Simulation summary

Compound, Space group, System, measured, Functional, Result
La3NbO7, "Pnma, no. 62", +1.2% biaxial strain in the (100) plane, unstrained La3NbO7 (phase not stated): band gap = 3.9 eV (powder), GW (G0W0 from r2SCAN), calculated band gap 4.81 eV
Ga4AlP2As3, "Imm2, no. 44", -, -, GGA-PBEsol, electron effective mass m* 0.08 m₀
RbSmO2, "R-3m, no. 166", +0.75% uniaxial strain along [0001], -, GGA-PBEsol, electronic DOS in a window of about ±0.2 eV centered on the Fermi energy 1.610 states/eV per atom; ⟨v_F⟩ 0.528 10⁵ m/s; spin polarization near E_F 100 %; maximum local spin moment 5.034 μ_B; ΔE vs. the undeformed cell 0.272 meV atom⁻¹; uniaxial stress (tension positive) 0.865 GPa
TaVGe, "Imma, no. 74", -0.8% uniaxial strain along [100], -, r²SCAN, electronic DOS in a window of about ±0.2 eV centered on the Fermi energy 0.651 states/eV per atom; ΔE vs. the undeformed cell 0.810 meV atom⁻¹; uniaxial stress (tension positive) -2.038 GPa